Relaxed structures from a DFT study of HfH(cyclo[CCHCHCHCH])Cp(NH) adsorbed on Hf/N-terminated HfN(100)

They can include metastable forms and reference structures, such as a clean host or a free molecule. Learned potentials proposed many of the starting structures, and made any amorphous part.

A slab (C10H11Hf61N61), relaxed in rev-vdW-DF2 with the first 60 atoms held:
143
Lattice="13.205 0 0 -6.2141 11.6514 0 0 0 25" pbc="T T F"
N 0.01 0 6
Hf 8.166 0.388 6
N 3.117 0.777 6
Hf 11.273 1.165 6
N 6.224 1.554 6
Hf 1.175 1.942 6
N 9.331 2.33 6
Hf 4.282 2.719 6
N -0.767 3.107 6
Hf 7.389 3.495 6
N 2.34 3.884 6
Hf 10.496 4.272 6
N 5.447 4.661 6
Hf 0.398 5.049 6
N 8.554 5.437 6
Hf 3.505 5.826 6
N -1.544 6.214 6
Hf 6.613 6.603 6
N 1.563 6.991 6
Hf -3.485 7.379 6
N 4.671 7.768 6
Hf -0.378 8.156 6
N 7.778 8.544 6
Hf 2.729 8.933 6
N -2.32 9.321 6
Hf 5.836 9.71 6
N 0.787 10.098 6
Hf -4.262 10.486 6
N 3.894 10.875 6
Hf -1.155 11.263 6
Hf 0.01 0 8.265
N 8.166 0.388 8.265
Hf 3.117 0.777 8.265
N 11.273 1.165 8.265
Hf 6.224 1.554 8.265
N 1.175 1.942 8.265
Hf 9.331 2.33 8.265
N 4.282 2.719 8.265
Hf -0.767 3.107 8.265
N 7.389 3.495 8.265
Hf 2.34 3.884 8.265
N 10.496 4.272 8.265
Hf 5.447 4.661 8.265
N 0.398 5.049 8.265
Hf 8.554 5.437 8.265
N 3.505 5.826 8.265
Hf -1.544 6.214 8.265
N 6.613 6.603 8.265
Hf 1.563 6.991 8.265
N -3.485 7.379 8.265
Hf 4.671 7.768 8.265
N -0.378 8.156 8.265
Hf 7.778 8.544 8.265
N 2.729 8.933 8.265
Hf -2.32 9.321 8.265
N 5.836 9.71 8.265
Hf 0.787 10.098 8.265
N -4.262 10.486 8.265
Hf 3.894 10.875 8.265
N -1.155 11.263 8.265
Hf 8.163 0.387 10.524
Hf 11.277 1.166 10.524
Hf 1.175 1.943 10.524
Hf 4.293 2.73 10.534
Hf 7.383 3.519 10.538
Hf 10.489 4.285 10.537
N 5.449 4.664 10.544
Hf 0.391 5.05 10.53
Hf 3.534 5.837 10.527
Hf -3.496 7.373 10.475
Hf -0.389 8.156 10.527
Hf 2.751 8.919 10.531
Hf 5.834 9.68 10.518
Hf -4.263 10.466 10.532
Hf -1.16 11.256 10.524
N 3.115 0.772 10.57
N 6.226 1.555 10.56
N 9.329 2.338 10.577
N -0.773 3.111 10.569
N 2.346 3.893 10.572
N 8.546 5.444 10.612
N -1.545 6.218 10.588
Hf 6.594 6.602 10.613
N 1.565 6.989 10.581
N 4.667 7.771 10.587
N 7.774 8.534 10.612
N -2.324 9.316 10.586
N 0.79 10.088 10.575
N 3.899 10.87 10.572
N -6.203 11.637 10.576
N -3.462 7.389 12.602
Hf 0.011 0.007 12.711
Hf 3.12 0.773 12.713
Hf 6.228 1.543 12.709
Hf 9.326 2.327 12.72
Hf -0.763 3.11 12.718
Hf 2.33 3.872 12.711
Hf 1.554 6.984 12.715
Hf 0.781 10.105 12.714
Hf 3.892 10.889 12.709
N 4.27 2.698 12.846
N 7.412 3.464 12.823
N 10.507 4.255 12.827
Hf 5.445 4.615 12.795
Hf 8.597 5.467 12.845
N 3.476 5.825 12.78
Hf -1.57 6.229 12.783
N -0.364 8.163 12.822
Hf 7.828 8.533 12.821
N 2.719 8.94 12.839
Hf -2.332 9.297 12.792
N 5.85 9.733 12.78
N -4.265 10.499 12.819
N 8.167 0.386 12.859
N 11.279 1.162 12.856
N 1.175 1.939 12.856
N 0.396 5.055 12.865
N 6.573 6.583 12.934
N -1.161 11.254 12.857
Hf 4.672 7.794 12.993
H 5.534 4.714 14.745
C 8.546 7.074 15.134
N 4.981 7.771 15.063
C 9.733 6.253 15.216
C -4.163 8.422 15.21
C -2.309 7.067 15.321
C -2.737 8.43 15.312
H 9.738 5.168 15.374
Hf 6.378 6.343 15.35
H -4.782 9.313 15.372
H -1.308 6.732 15.609
H -2.124 9.275 15.64
H 4.404 8.21 15.783
H 5.213 3.797 16.912
H 7.89 4.11 17.069
C 5.733 4.711 17.181
C 7.143 4.878 17.263
C 5.125 5.949 17.502
H 4.057 6.152 17.503
C 7.401 6.216 17.661
H 8.38 6.657 17.816
C 6.157 6.882 17.796
H 6.019 7.924 18.073

A slab (C10H11Hf61N61), relaxed in rev-vdW-DF2 with the first 60 atoms held:
143
Lattice="13.205 0 0 -6.2141 11.6514 0 0 0 25" pbc="T T F"
N 0.01 0 6
Hf 8.166 0.388 6
N 3.117 0.777 6
Hf 11.273 1.165 6
N 6.224 1.554 6
Hf 1.175 1.942 6
N 9.331 2.33 6
Hf 4.282 2.719 6
N -0.767 3.107 6
Hf 7.389 3.495 6
N 2.34 3.884 6
Hf 10.496 4.272 6
N 5.447 4.661 6
Hf 0.398 5.049 6
N 8.554 5.437 6
Hf 3.505 5.826 6
N -1.544 6.214 6
Hf 6.613 6.603 6
N 1.563 6.991 6
Hf -3.485 7.379 6
N 4.671 7.768 6
Hf -0.378 8.156 6
N 7.778 8.544 6
Hf 2.729 8.933 6
N -2.32 9.321 6
Hf 5.836 9.71 6
N 0.787 10.098 6
Hf -4.262 10.486 6
N 3.894 10.875 6
Hf -1.155 11.263 6
Hf 0.01 0 8.265
N 8.166 0.388 8.265
Hf 3.117 0.777 8.265
N 11.273 1.165 8.265
Hf 6.224 1.554 8.265
N 1.175 1.942 8.265
Hf 9.331 2.33 8.265
N 4.282 2.719 8.265
Hf -0.767 3.107 8.265
N 7.389 3.495 8.265
Hf 2.34 3.884 8.265
N 10.496 4.272 8.265
Hf 5.447 4.661 8.265
N 0.398 5.049 8.265
Hf 8.554 5.437 8.265
N 3.505 5.826 8.265
Hf -1.544 6.214 8.265
N 6.613 6.603 8.265
Hf 1.563 6.991 8.265
N -3.485 7.379 8.265
Hf 4.671 7.768 8.265
N -0.378 8.156 8.265
Hf 7.778 8.544 8.265
N 2.729 8.933 8.265
Hf -2.32 9.321 8.265
N 5.836 9.71 8.265
Hf 0.787 10.098 8.265
N -4.262 10.486 8.265
Hf 3.894 10.875 8.265
N -1.155 11.263 8.265
Hf 8.155 0.364 10.524
Hf 11.275 1.165 10.525
Hf 1.176 1.939 10.531
Hf 4.279 2.717 10.534
Hf 7.387 3.498 10.524
Hf 10.512 4.29 10.537
Hf 0.393 5.062 10.53
Hf 3.502 5.827 10.537
Hf 6.613 6.607 10.534
Hf -3.465 7.385 10.515
Hf 2.707 8.935 10.523
Hf 5.84 9.708 10.53
Hf -4.253 10.479 10.491
Hf -1.145 11.239 10.511
N 3.122 0.768 10.61
N 6.22 1.544 10.571
N 9.328 2.328 10.571
N -0.762 3.11 10.569
N 2.334 3.883 10.576
N 5.449 4.66 10.556
N 8.562 5.446 10.569
N -1.54 6.224 10.562
N 1.554 6.998 10.61
N 4.665 7.773 10.584
Hf -0.386 8.17 10.612
N 7.786 8.543 10.605
N -2.322 9.325 10.554
N 0.785 10.094 10.588
N 3.891 10.87 10.572
N -6.201 11.649 10.577
Hf 6.222 1.575 12.707
Hf 9.338 2.336 12.71
Hf -0.766 3.102 12.717
Hf 2.352 3.87 12.723
Hf 5.445 4.662 12.713
Hf 8.545 5.43 12.71
N -3.499 7.363 12.735
Hf 4.687 7.762 12.725
N -4.288 10.504 12.669
Hf 3.909 10.879 12.71
N -1.146 11.282 12.727
Hf -6.199 11.647 12.732
N 8.171 0.395 12.826
Hf 3.104 0.751 12.787
N 0.408 5.024 12.822
Hf -1.552 6.204 12.841
Hf 1.585 6.961 12.784
Hf 7.795 8.568 12.796
N 2.751 8.934 12.79
Hf -2.376 9.337 12.817
N 11.27 1.167 12.862
N 1.178 1.935 12.854
N 4.285 2.705 12.873
N 7.392 3.494 12.858
N 10.492 4.261 12.853
N 3.507 5.826 12.877
N 6.624 6.606 12.871
N -0.4 8.184 12.922
N 5.836 9.709 12.856
Hf 0.794 10.123 13.013
H -1.566 6.539 14.746
N 0.596 9.901 15.033
C -2.644 9.46 15.14
Hf -0.657 8.286 15.31
C -3.998 8.947 15.299
C -2.804 10.892 15.333
H 8.97 7.88 15.368
H -1.959 11.582 15.409
C -4.893 9.998 15.617
C -4.15 11.207 15.634
H 1.07 10.361 15.811
H 1.681 0.537 15.918
H 7.262 9.887 15.892
H 0.753 5.776 16.669
C 0.213 6.656 17.01
H -1.911 5.949 17.07
C -1.191 6.745 17.234
C 0.782 7.915 17.34
H 1.835 8.176 17.264
C -1.486 8.055 17.684
C -0.267 8.779 17.747
H -2.471 8.445 17.924
H -0.164 9.822 18.039

A slab (C10H11Hf61N61), relaxed in rev-vdW-DF2 with the first 60 atoms held:
143
Lattice="13.205 0 0 -6.2141 11.6514 0 0 0 25" pbc="T T F"
N 0.01 0 6
Hf 8.166 0.388 6
N 3.117 0.777 6
Hf 11.273 1.165 6
N 6.224 1.554 6
Hf 1.175 1.942 6
N 9.331 2.33 6
Hf 4.282 2.719 6
N -0.767 3.107 6
Hf 7.389 3.495 6
N 2.34 3.884 6
Hf 10.496 4.272 6
N 5.447 4.661 6
Hf 0.398 5.049 6
N 8.554 5.437 6
Hf 3.505 5.826 6
N -1.544 6.214 6
Hf 6.613 6.603 6
N 1.563 6.991 6
Hf -3.485 7.379 6
N 4.671 7.768 6
Hf -0.378 8.156 6
N 7.778 8.544 6
Hf 2.729 8.933 6
N -2.32 9.321 6
Hf 5.836 9.71 6
N 0.787 10.098 6
Hf -4.262 10.486 6
N 3.894 10.875 6
Hf -1.155 11.263 6
Hf 0.01 0 8.265
N 8.166 0.388 8.265
Hf 3.117 0.777 8.265
N 11.273 1.165 8.265
Hf 6.224 1.554 8.265
N 1.175 1.942 8.265
Hf 9.331 2.33 8.265
N 4.282 2.719 8.265
Hf -0.767 3.107 8.265
N 7.389 3.495 8.265
Hf 2.34 3.884 8.265
N 10.496 4.272 8.265
Hf 5.447 4.661 8.265
N 0.398 5.049 8.265
Hf 8.554 5.437 8.265
N 3.505 5.826 8.265
Hf -1.544 6.214 8.265
N 6.613 6.603 8.265
Hf 1.563 6.991 8.265
N -3.485 7.379 8.265
Hf 4.671 7.768 8.265
N -0.378 8.156 8.265
Hf 7.778 8.544 8.265
N 2.729 8.933 8.265
Hf -2.32 9.321 8.265
N 5.836 9.71 8.265
Hf 0.787 10.098 8.265
N -4.262 10.486 8.265
Hf 3.894 10.875 8.265
N -1.155 11.263 8.265
Hf 8.155 0.394 10.491
Hf 11.27 1.165 10.531
Hf 1.189 1.943 10.53
Hf 7.363 3.493 10.511
Hf 10.496 4.268 10.534
Hf 0.401 5.047 10.537
Hf 3.517 5.808 10.524
Hf 6.597 6.581 10.524
Hf -3.482 7.379 10.524
Hf -0.375 8.159 10.534
Hf 2.725 8.935 10.53
Hf 5.835 9.711 10.525
Hf -4.254 10.508 10.537
Hf -1.16 11.284 10.514
N 0.011 0.005 10.569
N 3.124 0.785 10.562
N 6.228 1.553 10.554
N 9.321 2.331 10.61
Hf 4.298 2.719 10.612
N -0.765 3.101 10.576
N 2.351 3.879 10.61
N 5.444 4.657 10.588
N 8.548 5.429 10.571
N -1.545 6.216 10.556
N 1.571 6.989 10.584
N 4.668 7.763 10.572
N 7.777 8.54 10.571
N -2.316 9.332 10.569
N 0.781 10.105 10.606
N 3.89 10.877 10.577
N 8.193 0.375 12.669
Hf -0.784 3.111 12.723
N 7.402 3.512 12.727
Hf 8.574 5.445 12.707
Hf -1.541 6.213 12.713
Hf 1.551 7.003 12.726
Hf 4.667 7.783 12.71
Hf 7.78 8.553 12.71
Hf -2.323 9.309 12.71
Hf 3.888 10.877 12.732
N -1.163 11.243 12.735
Hf -6.21 11.65 12.717
Hf 3.112 0.764 12.841
Hf 6.264 1.512 12.818
N 1.149 1.939 12.822
Hf 9.315 2.307 12.787
Hf 2.304 3.889 12.784
N 3.496 5.847 12.791
N 6.616 6.61 12.826
Hf 0.799 10.125 12.796
N 11.265 1.165 12.854
N 4.316 2.713 12.922
N 10.482 4.268 12.873
N 0.398 5.05 12.877
N -3.488 7.381 12.858
N -0.381 8.168 12.871
N 2.728 8.933 12.856
N 5.839 9.707 12.862
N -4.27 10.477 12.853
Hf 5.466 4.679 13.012
H 3.416 0.909 14.745
N 5.369 4.398 15.033
C 6.494 1.331 15.141
C 7.832 1.864 15.335
Hf 4.524 2.537 15.308
C 0.464 11.547 15.298
H 8.043 2.934 15.412
H -0.365 10.835 15.366
C 8.743 0.824 15.635
C 1.813 11.252 15.617
H 5.557 5.03 15.812
H 9.79 0.949 15.92
H 2.209 10.272 15.891
H 1.644 2.699 16.665
H 2.959 0.372 17.048
C 2.672 2.594 17.003
C 3.362 1.366 17.22
C 3.556 3.65 17.346
H 3.333 4.712 17.279
C 4.669 1.667 17.675
C 4.791 3.08 17.75
H 5.449 0.948 17.91
H 5.684 3.624 18.048

A slab (C10H11Hf61N61), relaxed in rev-vdW-DF2 with the first 60 atoms held:
143
Lattice="13.205 0 0 -6.2141 11.6514 0 0 0 25" pbc="T T F"
N 0.01 0 6
Hf 8.166 0.388 6
N 3.117 0.777 6
Hf 11.273 1.165 6
N 6.224 1.554 6
Hf 1.175 1.942 6
N 9.331 2.33 6
Hf 4.282 2.719 6
N -0.767 3.107 6
Hf 7.389 3.495 6
N 2.34 3.884 6
Hf 10.496 4.272 6
N 5.447 4.661 6
Hf 0.398 5.049 6
N 8.554 5.437 6
Hf 3.505 5.826 6
N -1.544 6.214 6
Hf 6.613 6.603 6
N 1.563 6.991 6
Hf -3.485 7.379 6
N 4.671 7.768 6
Hf -0.378 8.156 6
N 7.778 8.544 6
Hf 2.729 8.933 6
N -2.32 9.321 6
Hf 5.836 9.71 6
N 0.787 10.098 6
Hf -4.262 10.486 6
N 3.894 10.875 6
Hf -1.155 11.263 6
Hf 0.01 0 8.265
N 8.166 0.388 8.265
Hf 3.117 0.777 8.265
N 11.273 1.165 8.265
Hf 6.224 1.554 8.265
N 1.175 1.942 8.265
Hf 9.331 2.33 8.265
N 4.282 2.719 8.265
Hf -0.767 3.107 8.265
N 7.389 3.495 8.265
Hf 2.34 3.884 8.265
N 10.496 4.272 8.265
Hf 5.447 4.661 8.265
N 0.398 5.049 8.265
Hf 8.554 5.437 8.265
N 3.505 5.826 8.265
Hf -1.544 6.214 8.265
N 6.613 6.603 8.265
Hf 1.563 6.991 8.265
N -3.485 7.379 8.265
Hf 4.671 7.768 8.265
N -0.378 8.156 8.265
Hf 7.778 8.544 8.265
N 2.729 8.933 8.265
Hf -2.32 9.321 8.265
N 5.836 9.71 8.265
Hf 0.787 10.098 8.265
N -4.262 10.486 8.265
Hf 3.894 10.875 8.265
N -1.155 11.263 8.265
Hf 8.162 0.403 10.533
Hf 11.268 1.166 10.53
Hf 1.206 1.946 10.526
Hf 7.378 3.493 10.475
N 2.339 3.882 10.543
Hf 10.485 4.271 10.526
Hf 0.413 5.043 10.533
Hf 3.508 5.802 10.539
Hf 6.61 6.584 10.537
Hf -3.491 7.374 10.525
Hf -0.382 8.156 10.526
Hf 2.734 8.933 10.524
Hf 5.836 9.71 10.519
Hf -4.246 10.509 10.533
Hf -1.169 11.289 10.517
N 0.016 0.007 10.574
N 3.119 0.773 10.586
N 6.219 1.56 10.614
N 9.33 2.334 10.585
Hf 4.265 2.712 10.616
N -0.764 3.106 10.581
N 5.442 4.649 10.61
N 8.551 5.432 10.588
N -1.546 6.207 10.569
N 1.567 6.991 10.564
N 4.674 7.758 10.573
N 7.779 8.546 10.584
N -2.32 9.328 10.566
N 0.783 10.11 10.578
N 3.89 10.878 10.569
N 7.415 3.497 12.603
Hf -0.78 3.106 12.714
Hf -1.543 6.22 12.712
Hf 1.56 7.003 12.71
Hf 4.663 7.769 12.717
Hf 7.778 8.538 12.721
Hf -2.315 9.307 12.707
Hf 0.788 10.092 12.711
Hf 3.898 10.88 12.716
Hf -6.211 11.65 12.712
N 8.173 0.373 12.818
Hf 6.266 1.586 12.827
N 1.148 1.93 12.78
Hf 9.31 2.341 12.788
Hf 2.318 3.926 12.796
N 10.51 4.276 12.822
Hf 5.496 4.654 12.842
N 0.379 5.059 12.848
Hf 8.543 5.411 12.785
N 3.514 5.867 12.824
N 6.614 6.62 12.83
N 5.838 9.712 12.848
N -4.266 10.474 12.837
N -1.131 11.249 12.78
N 11.272 1.171 12.866
N 4.239 2.716 12.934
N -3.492 7.375 12.857
N -0.381 8.162 12.862
N 2.732 8.936 12.856
Hf 3.13 0.759 12.992
H 2.456 3.887 14.743
N 3.38 0.917 15.062
C 6.213 3.196 15.139
C 7.29 2.245 15.211
C 6.868 4.483 15.223
Hf 3.953 2.832 15.35
C 8.549 2.916 15.309
C 8.278 4.317 15.324
H 7.167 1.167 15.37
H 6.36 5.44 15.383
H 9.491 2.461 15.632
H 9.001 5.087 15.614
H 3.069 0.264 15.783
H 1.806 4.654 16.889
H 4.365 5.484 17.092
C 2.655 4.038 17.169
C 4.004 4.474 17.273
H 1.729 2.026 17.46
C 2.614 2.656 17.478
C 4.791 3.362 17.675
C 3.936 2.238 17.792
H 5.863 3.369 17.845
H 4.241 1.232 18.069
